ZnGeO$_{3}$ (space group R$\bar{3}$c) by DFT-PBEsol => lowest optical phonon frequency at Γ (imaginary shown as negative) -124.4 cm-1
InScGaB$_{2}$N$_{5}$ (space group Cm) by DFT-PBEsol => lowest optical phonon frequency at Γ (imaginary shown as negative) -123.9 cm-1, relative permittivity ε$_{r}$ (electronic contribution, averaged over directions) 7.224, static refractive index n(0) averaged over directions 2.688
Ir5RhSi4 (space group C2/m) by DFT-r2SCAN => Ir–neighbour distance averaged over the 11 closest atoms 2.679 angstrom, Rh–neighbour distance averaged over the 11 closest atoms 2.664 angstrom
TiAgZn2 (space group Fm-3m), on the lattice of ZrAgZn2 by r2SCAN+SOC => calculated band gap 0.0 eV